Computed values

When WNb (Cmmm) is calculated with PET-OMAD-S (machine-learned potential), the energy relative to the Cmme structure is -9.110 meV/atom. When HfTiCoIn (P4mm) is calculated with LDA, the calculated band gap is 0.00 eV.